First-principles data

wurtzite Al0.75Sc0.25N with 16.7% Ga on the cation sublattice, (0001) epitaxial film, -3% biaxial strain, alloy modeled by one Al28Sc12Ga8N48 SQS
functional: HSE06 on r2SCAN+rVV10 geometries
remark: this method missed its lab check
calculated band gap (counting any defect levels): 4.84 eV

low quartz (silicon(IV) oxide), defect pair of boron incorporated on the silicon sublattice and carbon incorporated on the oxygen sublattice, charge -1, spin 1, about C1 symmetry, nucleus: O with 1 B at 1.47 Å and 1 Si at 1.57 Å, 2.5 Å from the atom with the most spin
functional: hybrid DFT (HSE06)
smallest-magnitude principal value of the ¹⁷O hyperfine tensor: -7.72 MHz
oxygen-17 hyperfine interaction tensor eigenvalue with the middle absolute value: -8.17 MHz
largest-magnitude principal value of the ¹⁷O hyperfine tensor: -14.2 MHz
core contribution to the ¹⁷O Fermi contact term: 1.57 MHz

the gas-phase dissociation InCl2(dmae) → InCl(dmae) + Cl, dmae: 2-dimethylaminoethoxo
functional: ωB97M-V//ωB97X-D3(BJ)
remark: not checked against measurements
BDE at 0 K: 4.08 eV

hexagonal MoP (molybdenum monophosphide) [P-6m2], substrate-free layer, 1.75 nm thick, parallel to the (0001) plane, 11 atomic layers, Mo-terminated on both sides, ordered N adlayer of 5.5 atoms/nm² on the top surface, T = 300 K, transport along [11-20]
functional: DFT (r2SCAN)
remark: not checked against measurements
ballistic electrical conductance per unit transverse length: 9.91 G₀/nm
ballistic conductance per unit area: 0.439 ×10¹⁵ S/m²
ratio of ballistic conductance per cross-sectional area to that of the bulk: 0.732
conductivity ratio σ/σ_bulk assuming equal, constant relaxation times: 0.403
ballistic conductance relative to the clean film along the same crystal direction: 0.794

CH3N(C)CH* fragmentation step giving CH3NC* + CH* on an W(110) slab
functional: rev-vdW-DF2
remark: not checked against measurements
reaction energy at infinite separation of the adsorbed species: -1.41 eV

a free-standing (001) film of 6 cation layers cut from tetragonal (P42/nmc) HfO2, indexed on a 3.6 × 3.6 × 5.2 Å cell, at +1.5% biaxial strain, bare
functional: r2SCAN+rVV10
remark: not checked against measurements; it may have no barrier to the lower form; only metastable; the k-mesh can miss a band edge
EA (bulk band edge, mean of both faces): 3.09 eV

BF3 on bare alpha-Al2O3(0001), adsorbed as the whole molecule, 0.73 per square nanometre
functional: RPBE-D3//r2SCAN+rVV10
remark: not checked against measurements; partly dissociated, with a bond stretched by over 18%
E_slab+ads − E_slab − E_ads,free: -1.36 eV

first intermediate in the aqueous cleavage of the Si-O bond of Si(OSiH3)(OH)2-OSiH3 (a cluster model of SiO2) by HF with HCl, 3 further explicit waters, etchant at 1 mol/L, its parts already together, associative path; at this point: adduct
functional: B3LYP-D4/C-PCM
Si(central)–O(leaving) bond length: 1.647 Å
d(Si–F) of the new bond: 1.709 Å
bond angle between the newly attached and departing groups: 94 degrees

polar orthorhombic (Pca21) Hf0.5Zr0.5O2 with Fe on 6.25% of the cation sites and compensating vacancies on 1.56% of the O sites, stress-free, one quasi-random Hf15Zr15Fe2O63 cell, single domain, axis 1 the long one and 3 along the polarization as counted from fluorite
functional: DFT-LDA
remark: not checked against measurements
piezoelectric coefficient e33: -1.91 C/m²
piezoelectric coefficient e31: -1.90 C/m²
piezoelectric coefficient e32: -1.89 C/m²
piezoelectric coefficient e15: -0.27 C/m²
piezoelectric coefficient e24: 0.70 C/m²

cubic Mo (molybdenum) [Im-3m], C_i migration, CH4/H2 atmosphere at 1 bar per gas, treated as a dilute solid solution with no compound precipitation
functional: RPBE + harmonic transition-state theory on rescaled r2SCAN geometries and vibrations
remark: the same calculation in r2SCAN missed its lab check on diffusivities
log10 permeability in atoms/(m·s) at 100 °C: -20.8
log10 permeability in atoms/(m·s) at 400 °C: 0.9
log10 permeability in atoms/(m·s) at 800 °C: 11.2

reaction of adsorbed cyclo[C(CHC)CH(O)CHCCHCH] with adsorbed O to adsorbed cyclo[C(CHC)CH(O)CHCCCH] and OH on Ru(10-11)
functional: r2SCAN+rVV10//rev-vdW-DF2
remark: the same calculation in rev-vdW-DF2 missed its lab check
ETS − EIS, with the reactants adsorbed separately as the initial state: 1.98 eV

the gas-phase dissociative electron attachment e⁻ + InF2Cl → InF2⁻ + Cl
functional: PBE0-D3(BJ)//ωB97X-D3(BJ)
remark: not checked against measurements
0 K thermochemical threshold energy: 0.46 eV

an interstitial O2 molecule in amorphous In-Ga-Zn oxide (In:Ga:Zn = 2:1:3), charge -2, as a peroxide ion, with O bonded to Zn at 1.99 Å, Zn at 2.05 Å, and O bonded to Zn at 2.07 Å, Zn at 2.11 Å, In at 2.20 Å
functional: DFT (r2SCAN)
remark: a learned potential made the glass
oxygen–oxygen bond length: 1.484 Å
ω_max of the defect (harmonic, host fixed): 863 cm^-1
Bader charge averaged over those O atoms: -0.71 e

reduced-density amorphous InGaZnO4 (ρ = 5.53 g cm⁻³), O atom (neighbours Ga at 1.81 Å (which has 5 O), Zn at 2.00 Å (5 O), In at 2.06 Å (6 O), Zn at 2.45 Å (5 O); 2.5 Å from the defect) at interstitial H (charge -1; as H on metal; nearest metals Zn at 1.7 Å, Ga at 1.8 Å, Zn at 2.2 Å, Ga at 2.9 Å and Ga at 3.1 Å)
functional: LAK on r2SCAN geometries
remark: such values missed their lab check; a learned potential made the glass; usually not the lowest form at this charge; the sign means little, as η is near 1
NQCC C_Q for ¹⁷O: -3.64 MHz
quadrupole asymmetry parameter η: 0.85

In-Ga-Zn oxide (amorphous, 1:1:2 metal atomic ratio), O atom (of a hydroxyl; neighbours Zn at 1.98 Å (which has 4 O), In at 2.19 Å (5 O), In at 2.53 Å (6 O); H at 0.970 Å; 0.97 Å from the defect) at interstitial H (charge +1; as a hydroxyl; nearest metals Zn at 2.3 Å, In at 2.6 Å, In at 2.8 Å, Ga at 2.8 Å and Zn at 3.3 Å)
functional: DFT (r2SCAN)
remark: not checked against measurements; a learned potential made the glass; without the cell's charged background, about 0.2 eV higher per unit of positive charge; with the core hole its sign may differ
O 1s binding energy shift in the initial-state approximation, relative to the O mean in the pristine film: 1.26 eV
initial-state oxygen 1s core-electron binding energy minus that of the same atom without the defect: 1.46 eV

vacuum-separated Hf0.5Zr0.5O2 (001) slab containing 2 cation layers and constructed from the monoclinic structure (space group P21/c), Hf and Zr alternating from plane to plane, clean and uncapped
functional: HSE06 on r2SCAN+rVV10 geometries
remark: not checked against measurements; it may have no barrier to the lower form; only metastable; the k-mesh can miss a band edge
ionization potential (IP) at the face with the higher vacuum level: 7.93 eV
E_vac − E_VBM at the surface with the lower E_vac: 7.85 eV
electron affinity (E_vac − EC), higher-E_vac face: 3.06 eV
electron affinity Eea of the termination with the lower vacuum energy: 2.97 eV
calculated band gap (counting any surface states): 4.88 eV